Simulation summary

r²SCAN gives NbTaP4 in P-1 a mean nearest-neighbour (NN) distance of tantalum for a coordination number of 11 of 2.759 Å.
r²SCAN predicts that NbTa2Ti3GeSi2 in Amm2 has a mean nearest-neighbour (NN) distance of tantalum for a coordination number of 11 of 2.873 Å.